| formula | functional | remark | ⟨v_F⟩ [10⁵ m/s] |
|---|---|---|---|
| hcp Cd | DFT (LDA) | doubtful | 13.03 |